[PBE+D3(BJ)] rock salt silver chloride (space group Fm-3m), point defect Mg(Ag), dopant: Mg, 25%: computed widest band gap in the vicinity of the Fermi level = 0.790 eV, computed gap between the highest occupied and lowest unoccupied levels = 0.000 eV [experimental value: undoped AgCl (Fm-3m): band gap 3.2 eV (298 K)]
[HSE06] Hf2TiVO8 (space group P1), neutral V-on-Hf antisite (site 2 of 2), 36-atom cell (remark: doubtful): computed widest band gap in the vicinity of the Fermi level = 2.785 eV
[PBE+D3(BJ)] 4H-zinc sulfide, point defect P(S) (site 2 of 2), 1 in every 16 substituted (remark: doubtful: it includes the strain energy of another functional's geometry): substitution energy E_sub = 2.5 eV
[PBEsol] (11-20) rhombohedral Ga₂Al₃As₄Sb surface (space group R3m), 6.1-Å-thick slab: γ_surf = 0.7 J/m²
[PBEsol] (010) orthorhombic SnGeSi₄ surface (space group Imm2), H-terminated 6.0 Å slab: surface energy referenced to the bulk and molecular H₂ = 0.224 J/m²
[WC] tetragonal Fe₂Si (diiron silicide) (space group I4/mmm), (001) slab, 4.4-Å-thick slab: mean density of states in a window of roughly ±0.2 eV centred on EF = 1.089 states/eV per atom, DOS spin polarization near EF = -44.61 %, max. atomic spin moment ms = 1.938 Bohr magnetons
[PET-OMAD-S (machine-learned potential)] cubic VCoSi (space group F-43m), point defect Ga(Si), 1 in every 8 substituted: substitution energy E_sub = 1.3 eV
[r2SCAN] trigonal Ge₅Si (space group P3m1), point defect Ga(Ge) (site 7 of 10), dopant: Ga, 10%: lattice parameter a = 3.943 Å, c-axis length = 19.86 Å, average bond length at the dopant site (4 nearest neighbors) = 2.467 Å, ΔV_atom/V_atom = 0.016 %
[HSE06@PBE] rhombohedral Ca₂NF (calcium nitride fluoride) (space group R-3m), neutral point defect V(N), supercell size: 28 atoms: computed gap between the highest occupied and lowest unoccupied levels = 1.130 eV, net spin magnetic moment per cell = 1 Bohr magnetons, max. atomic spin moment ms = 0.018 Bohr magnetons
[HSE06+D3(BJ)] (100) orthorhombic Ga₃Al₂Sb₅ surface (space group Imm2), 8.7-Å-thick slab: electron affinity χ = 3.8 eV
[PBE] (0001) corundum-type titanium(III) oxide surface (space group R-3c), 4.7-Å-thick slab: work function φ = 3.3 eV [experimental value: Ti2O3 (R-3c): work function 3.9 eV (single crystal, (10-12) face, UHV cleaved)]
[MACE-MPA-0 (machine-learned potential)] cubic Cu₃AgI₄ (space group P-43m): V/N = 30 Å^3/atom